r2SCAN+rVV10 run on K2NaBAs2 in Immm, orthorhombic finished: atomic volume = 29.2 Å³/atom
r2SCAN+D4 run on MoSeS in P-6m2 finished: atomic volume = 19.4 Å³/atom
r²SCAN run on wolframite-type gallium tantalate in P2/c, monoclinic finished: atomic volume = 10.6 Å³/atom
r2SCAN+rVV10 run on vanadium dioxyfluoride in Cc, monoclinic, no spin finished: atomic volume = 11.6 Å³/atom